DFT results

Within PW6B95-D3(BJ)//ωB97X-D3(BJ), the gas-phase reaction HN(CH3)2 + cyclo[CH2SiH2CH2SiH2] → CH3N(CH3)SiH2CH2SiH2CH3 (second reactant: a molecular model of a carbosilane ring of two Si; surface modeled: a low-k organosilicate) (remark: not checked against measurements) is found to have an activation enthalpy at 298 K relative to the separated reactants on the singlet surface of 99.4 kJ mol⁻¹.
the gas-phase reaction SiH3N(C(CH3)(NCH3))(CH3) → SiHN(C(CH3)(NCH3))(CH3) + H2 was studied in RPBE//PBE0-D3(BJ) (remark: the same calculation in ωB97M-V missed its lab check on main-group barriers), where its ΔH‡ at 298 K for one step equals 200.8 kJ mol⁻¹.
Within PBE0-D3(BJ), the gas-phase reaction Zr(NEt2)(OMe)3 → ZrH(OMe)3 + EtN=CHMe (remark: not checked against measurements; the saddle lies below the separated products) is found to have an enthalpy of activation, ΔH‡, at T = 298 K for one step of 158.3 kJ mol⁻¹ and a ΔS‡ (298 K, 1 bar), one step of -21 J/(mol K).
Within CCSD(T)//PBE0-D3(BJ), the gas-phase reaction Rh(acac)(chd) + H2 → RhH(chd) + Hacac (acac: acetylacetonato, chd: 1,3-cyclohexadiene) (remark: not checked against measurements; the saddle lies below the separated products; oxidative addition wasn't searched) is found to have a ΔH^‡ at 298 K for one step, referenced to isolated reactants of 112.5 kJ mol⁻¹.
Within r²SCAN+rVV10//PBE0-D3(BJ), the gas-phase reaction SiH3N(C(CH3)(NCH(CH3)2))(CH(CH3)2) → SiHN(C(CH3)(NCH(CH3)2))(CH(CH3)2) + H2 (remark: the same calculation in ωB97M-V missed its lab check on main-group barriers) is found to have a ΔH‡ at 298 K for one step of 207.1 kJ mol⁻¹.
the gas-phase reaction Al(CH3CH(CH2)CH3)2(acac) → Al(CH3C(O)CHC(CH2)O)(CH3CH(CH2)CH3) + CH3CH(CH3)CH3 (acac: acetylacetonate) was studied in r²SCAN+rVV10//PBE0-D3(BJ) (remark: the same calculation in ωB97M-V missed its lab check on main-group barriers), where its ΔH‡ at 298 K for one step equals 202.5 kJ mol⁻¹.
the gas-phase reaction VCp2 + HF → VCpF + CpH was studied in CCSD(T)//PBE0-D3(BJ) (remark: not checked against measurements; the saddle lies below the separated products; the barrier from the reactants' complex may be much higher), where its ΔH^‡ at 298 K for one step, referenced to isolated reactants equals 80.3 kJ mol⁻¹.
the abstraction RuCl4(g) + H(g) → RuCl3(g) + HCl(g) was studied in ωB97M-V//ωB97X-D3(BJ) (remark: this method missed its lab check on activation energies; a ground state's spin is unsure; a far lower saddle may exist), where its quartet-path enthalpy barrier at 298 K measured from the separated reactants equals -151.4 kJ mol⁻¹.
Within ωB97M(2)//PBE0-D3(BJ), the gas-phase reaction TiCl4 + NH3 → TiCl3(NH2) + HCl (remark: not checked against measurements; the barrier from the reactants' complex may be much higher) is found to have a ΔH^‡ at 298 K for one step, referenced to isolated reactants of 87.2 kJ mol⁻¹.
the gas-phase reaction Al(CH3CH(CH2)CH3)Cl2 → AlHCl2 + CH3C(CH2)CH3 was studied in PBE0-D3(BJ) (remark: the same calculation in ωB97M-V missed its lab check on main-group barriers; the saddle lies below the separated products), where its ΔH‡ at 298 K for one step equals 111.4 kJ mol⁻¹ and its entropy of activation at 298 K and 1 bar for a single step equals -24 J/(mol K).
the gas-phase reaction MoOCl4 + SiF(OH)(OSiH3)2 → Mo(OSiF(OSiH3)2)(OH)Cl4 (second reactant: a molecular model of a silanol beside a fluoride; surface modeled: silica) was studied in ωB97M-V//ωB97X-D3(BJ) (ωB97X-V for some structures) (remark: not checked against measurements), where its activation enthalpy at 298 K relative to the separated reactants on the singlet surface equals 98.5 kJ mol⁻¹.
the gas-phase reaction GeH4 + HI → GeH3I + H2 was studied in ωB97M-V//ωB97X-D3(BJ) (remark: this method missed its lab check on activation energies), where its activation enthalpy at 298 K relative to the separated reactants on the singlet surface equals 166.7 kJ mol⁻¹.
the gas-phase reaction RhCl3 + HI → RhCl2I + HCl was studied in r²SCAN-D4//ωB97X-D3(BJ) (remark: the same calculation in ωB97M-V missed its lab check on activation energies; a ground state's spin is unsure), where its activation enthalpy at 298 K relative to the separated reactants on the singlet surface equals -51.8 kJ mol⁻¹.
the gas-phase silylation reaction SiCl4 + Si2H6 → SiH3SiCl3 + SiH3Cl was studied in PBE0-D3(BJ)//ωB97X-D3(BJ) (remark: not checked against measurements), where its activation enthalpy at 298 K relative to the separated reactants on the singlet surface equals 238.8 kJ mol⁻¹.
Within PBE0-D3(BJ), the gas-phase reaction Bi(NiPr2)3 → Bi(NHiPr)(NiPr2)2 + propene (remark: not checked against measurements) is found to have an enthalpy of activation, ΔH‡, at T = 298 K for one step of 229.0 kJ mol⁻¹ and a ΔS‡ (298 K, 1 bar), one step of 2 J/(mol K).
the gas-phase reaction Hf(N(CH3)2)4 + cyclo[CH2SiH2CH2SiH2] → Hf(CH2SiH2CH2SiH2N(CH3)2)(N(CH3)2)3 (second reactant: a molecular model of a carbosilane ring of two Si; surface modeled: a low-k organosilicate) was studied in ωB97M-V//ωB97X-D3(BJ) (remark: not checked against measurements; another of the model's groups binds in the highest saddle, which may lie too low), where its activation enthalpy at 298 K relative to the separated reactants on the singlet surface equals 18.4 kJ mol⁻¹.
Within PW6B95-D3(BJ)//ωB97X-D3(BJ), the abstraction reaction PtCl2(CO)2 + SiCl3 → PtCl(CO)2 + SiCl4 in the gas phase (remark: the same calculation in ωB97M-V missed its lab check on activation energies; strong spin-orbit coupling is left out) is found to have an enthalpic barrier at 298 K from infinitely separated reactants along the doublet reaction path of -46.9 kJ mol⁻¹.
Within ωB97M(2)//PBE0-D3(BJ), the gas-phase reaction B(NHtBu)3 → B(NH2)(NHtBu)2 + Me2C=CH2 (remark: not checked against measurements) is found to have an enthalpy of activation, ΔH‡, at T = 298 K for one step of 283.9 kJ mol⁻¹.
the gas-phase reaction InEtCl2 → InHCl2 + C2H4 was studied in ωB97M-V//PBE0-D3(BJ) (remark: not checked against measurements), where its enthalpy of activation, ΔH‡, at T = 298 K for one step equals 204.3 kJ mol⁻¹, its single-step Gibbs free energy barrier at 298 K and 1 bar equals 210 kJ mol⁻¹, its single-step Gibbs free energy barrier at 500 K and 1 bar equals 212 kJ mol⁻¹ and its single-step Gibbs free energy barrier at 700 K and 1 bar equals 214 kJ mol⁻¹.
Within ωB97M-V//ωB97X-D3(BJ), the gas-phase reaction Rh(CH2CHCH2)(CO)2 + N2H4 → Rh(NH2NH)(CO)2 + CH3CHCH2 (remark: this method missed its lab check on activation energies) is found to have an activation enthalpy at 298 K relative to the separated reactants on the singlet surface of 78.4 kJ mol⁻¹.
Within PBE0-D3(BJ)//ωB97X-D3(BJ), the homogeneous gas reaction in which TiI4 and Si2H6 swap ligands to yield TiHI3 and SiH3SiH2I (remark: not checked against measurements; the saddle lies below the separated products) is found to have an activation enthalpy at 298 K relative to the separated reactants on the singlet surface of 84.3 kJ mol⁻¹.
Within r²SCAN-D4//ωB97X-D3(BJ), the bimolecular gas-phase insertion step SiCl2 + WOF4 → WO(SiCl2F)F3 (remark: the same calculation in ωB97M-V missed its lab check on activation energies) is found to have an activation enthalpy at 298 K relative to the separated reactants on the singlet surface of -26.3 kJ mol⁻¹.
Within PBE0-D3(BJ)//ωB97X-D3(BJ), the gas-phase reaction Al(C2H5)3 + CH3OH → Al(C2H5)2(CH3O) + C2H6 (remark: the same calculation in ωB97M-V missed its lab check on activation energies) is found to have an activation enthalpy at 298 K relative to the separated reactants on the singlet surface of -31.4 kJ mol⁻¹.
Within r²SCAN-D4//ωB97X-D3(BJ), the abstraction reaction AlF3 + SiCl3 → AlF2 + SiCl3F in the gas phase (remark: the same calculation in ωB97M-V missed its lab check on activation energies; a lower saddle may exist) is found to have an enthalpic barrier at 298 K from infinitely separated reactants along the doublet reaction path of 7.0 kJ mol⁻¹.
Within ωB97M(2)//PBE0-D3(BJ), the gas-phase reaction Al(acac)Cl2 → Al(CH3)Cl2 + CH3C(O)CHCO (acac: acetylacetonate) (remark: the same calculation in ωB97M-V missed its lab check on main-group barriers; the saddle lies below the separated products; a bond opens before this saddle, over an unknown barrier) is found to have a ΔH‡ at 298 K for one step of 285.3 kJ mol⁻¹.
the gas-phase reaction TaCl5 + HF → TaFCl4 + HCl was studied in PBE0-D3(BJ) (remark: not checked against measurements; the reactants first form a complex; the barrier from the reactants' complex may be much higher), where its ΔH^‡ at 298 K for one step, referenced to isolated reactants equals -3.4 kJ mol⁻¹ and its activation entropy ΔS‡ at 298 K and 1 bar, elementary step, referenced to the isolated reactants equals -137 J/(mol K).
Within PW6B95-D3(BJ)//ωB97X-D3(BJ), the gas-phase protolysis Ru(EtCp)(dmpd) + CH3OH → Ru(CH3O)(dmpd) + EtCpH (EtCpH: 1-ethylcyclopentadiene, dmpd: 2,4-dimethylpentadienyl) (remark: the same calculation in ωB97M-V missed its lab check on activation energies; the saddle lies below the separated products) is found to have an activation enthalpy at 298 K relative to the separated reactants on the singlet surface of 166.0 kJ mol⁻¹.
Within ωB97M-V//PBE0-D3(BJ), the gas-phase reaction Fe(iPr-amd)2 + NH3 → Fe(NH2)(iPr-amd) + HiPr-amd (iPr-amd: N,N'-diisopropylacetamidinato) (remark: not checked against measurements; the saddle lies below the separated products; the reactants first form a complex; the barrier from the reactants' complex may be much higher) is found to have a ΔH^‡ at 298 K for one step, referenced to isolated reactants of -12.2 kJ mol⁻¹, a one-step Gibbs activation energy at 298 K and 1 bar with respect to the free reactants of 37 kJ mol⁻¹, a one-step Gibbs activation energy at 500 K and 1 bar with respect to the free reactants of 71 kJ mol⁻¹ and a one-step Gibbs activation energy at 700 K and 1 bar with respect to the free reactants of 103 kJ mol⁻¹.
the gas-phase addition MoO2F2 + SiH4 → MoO(SiH3)(OH)F2 was studied in PBE0-D3(BJ)//ωB97X-D3(BJ) (remark: not checked against measurements), where its activation enthalpy at 298 K relative to the separated reactants on the singlet surface equals 148.0 kJ mol⁻¹.
Within r²SCAN-D4//ωB97M-V, the gas-phase reaction SiCl3OH → SiCl2O + HCl (remark: the same calculation in ωB97M-V missed its lab check on main-group barriers; the saddle lies below the separated products) is found to have a ΔH‡ at 298 K for one step of 240.7 kJ mol⁻¹.
Within optB88-vdW//PBE0-D3(BJ), the gas-phase reaction Al(CH3CH(CH2)CH3)I2 → AlHI2 + CH3C(CH2)CH3 (remark: the same calculation in ωB97M-V missed its lab check on main-group barriers; the saddle lies below the separated products) is found to have a ΔH‡ at 298 K for one step of 93.9 kJ mol⁻¹.
Within ωB97M(2)//PBE0-D3(BJ), the gas-phase reaction BH2(NEtMe) → BH + HNEtMe (remark: not checked against measurements; the saddle lies below the separated products; the program warned about an electronic state) is found to have an enthalpy of activation, ΔH‡, at T = 298 K for one step of 443.2 kJ mol⁻¹.